Within DFT (r2SCAN), AlGaS2Te in Pmm2 (shear strain of +4.5% between the [100] and [001] directions) (remark: doubtful) is found to have an electron effective mass m* of 0.54 mₑ.
LaScAl2O6 in R32 was studied in DFT (PBEsol), where its electron effective mass m* equals 2.05 mₑ.
Within DFT (PBEsol), NaPuCO5 in P63/mmc is found to have an electron effective mass m* of 4.72 mₑ.
Within DFT-LDA, BaLiBi in P63/mmc (shear strain of +3.6% between the [0001] and [1-100] directions) is found to have an electron effective mass m* of 0.07 mₑ.
Within AM05, Rb2KNbO4 in I-42m is found to have an electron effective mass m* of 0.61 mₑ.
ordered Mg0.4Zn0.6S in Imm2 (under uniaxial strain of +1% in the [010] direction, other dimensions fixed) was studied in DFT (r2SCAN), where its electron effective mass m* equals 0.23 mₑ.
Within DFT (PBEsol), CdSc4P4Se in R3m is found to have an electron effective mass m* of 2.45 mₑ.
Within rVV10, C6H5FN2 in P-1 (remark: doubtful) is found to have an electron effective mass m* of 5.24 mₑ.
Within rVV10, C4H9NO4Se in Pc (remark: doubtful) is found to have an electron effective mass m* of 2.91 mₑ.
Bi4SeSTe4 in Pm was studied in rev-vdW-DF2, where its electron effective mass m* equals 0.22 mₑ.
Na2InBiI6 in R3 was studied in hybrid DFT (HSE06) (remark: doubtful: the k-points may have missed a band edge, or a crossing of bands), where its electron effective mass m* equals 0.60 mₑ.
Within DFT (PBEsol), CsAlS2 in C2/c is found to have an electron effective mass m* of 0.32 mₑ.
Measurements on unstrained Cu2O (Pn-3m) find an electron mass of 0.99 m_e. Within DFT (r2SCAN), cuprite (cuprous oxide) (shear strain of +6.75% between the [110] and [001] directions) is found to have an electron effective mass m* of 1.01 mₑ.
Within DFT (r2SCAN), C6H7N3O3 in P21/c ((001) biaxial strain, ε∥ = +1.6%, ε⊥ = 0) (remark: doubtful) is found to have an electron effective mass m* of 4.44 mₑ.
Within rev-vdW-DF2, MgSc2S4 (magnesium scandium sulfide) in R-3m is found to have an electron effective mass m* of 1.42 mₑ.
Within r2SCAN+D3(BJ), MgAt2 in P-3m1 is found to have an electron effective mass m* of 0.17 mₑ.
A sheet of SnMgSSe (+0.75% biaxial strain in its plane) was studied in WC, where its electron effective mass m* equals 0.21 mₑ.
PbZn7S7Se in P3m1 was studied in PBEsol+D3(BJ), where its electron effective mass m* equals 0.91 mₑ.
Within r2SCAN+rVV10, Al3GaS4F4 in P3m1 is found to have an electron effective mass m* of 0.37 mₑ.
Within hybrid DFT (HSE06), thortveitite-type indium disilicate (ε_biax = -4.5% in the (010) plane) is found to have an electron effective mass m* of 0.39 mₑ.
Within HISS, Fe2Te3O12 in P21/c (remark: not the ground state) is found to have an electron effective mass m* of 1.30 mₑ.
HfSn2SSe5 in P3m1 was studied in TASK, where its electron effective mass m* equals 0.43 mₑ.
Within hybrid DFT (HSE06), RbLiHfF6 in P312 is found to have an electron effective mass m* of 0.62 mₑ.
BaGa2Te4 in Cccm (constrained to the SrGa2Te4 lattice) was studied in DFT (PBEsol) (remark: doubtful: the gap is so narrow that the bands may be inverted), where its electron effective mass m* equals 0.19 mₑ.
Al6Te2Se3S in P3m1 (ε_biax = -1% in the (0001) plane) was studied in rev-vdW-DF2, where its electron effective mass m* equals 0.41 mₑ.
Within DFT (PBEsol), ordered Mg0.4Hg0.6Te in I-4m2 (ε_biax = +1.6% in the (001) plane) (remark: doubtful: the gap is so narrow that the bands may be inverted) is found to have an electron effective mass m* of 0.03 mₑ.
C2HgN2Se2 in C2/m (under an applied pressure of 1 GPa) was studied in r2SCAN+D3(BJ), where its electron effective mass m* equals 0.76 mₑ.
Al2TiO5 in Pnnm (+3% biaxial strain in the (010) plane) was studied in DFT (r2SCAN), where its electron effective mass m* equals 2.38 mₑ.
AgAl3P2Se2 in P-4m2 (on the lattice of AgAl3As2Se2) was studied in r2SCAN+D4, where its electron effective mass m* equals 0.42 mₑ.
Within WC, MgSnCl6 in P312 is found to have an electron effective mass m* of 0.37 mₑ.
Within SG4, CsRbCu4Cl4I2 in Pm is found to have an electron effective mass m* of 0.38 mₑ.
Within DFT (PBEsol), In2AlGaSe4 in P1 (ε_biax = -0.8% in the (010) plane) is found to have an electron effective mass m* of 0.18 mₑ.